Simulation summary

When an O atom (neighbours Zn at 1.91 Å (which has 4 O), Zn at 1.98 Å (4 O), In at 2.20 Å (5 O), In at 2.39 Å (6 O); 2.67 Å from the defect) at an O vacancy (charge +2; the missing O was bonded to 3 In and 1 Zn; nearest metals In at 2.2 Å, In at 2.6 Å, Zn at 2.7 Å, In at 2.7 Å and In at 3.3 Å) in a-InGaZnO (In:Ga:Zn = 2:1:1) is calculated with HSE06 ΔSCF on r²SCAN geometries (remark: not checked against measurements; a learned potential made the glass; includes a lasting rearrangement of the glass; without the cell's charged background, about 0.2 eV higher per unit of positive charge), the O 1s chemical shift in binding energy, referenced to the average of all O sites in the defect-free film is 0.31 eV. We ran LAK ΔSCF on r²SCAN geometries on an O atom (neighbours Ga at 1.90 Å (which has 4 O), Zn at 1.94 Å (4 O), Zn at 1.98 Å (3 O), Zn at 2.05 Å (3 O); 3.17 Å from the defect) at an O vacancy (charge 0; the missing O was bonded to 4 Zn; nearest metals Zn at 1.5 Å, Zn at 1.8 Å, Zn at 1.9 Å, Zn at 3.2 Å and Zn at 3.3 Å) in amorphous In-Ga-Zn oxide (In:Ga:Zn = 1:1:4) (remark: not checked against measurements; a learned potential made the glass) and found that its O 1s chemical shift in binding energy, referenced to the average of all O sites in the defect-free film is 0.43 eV.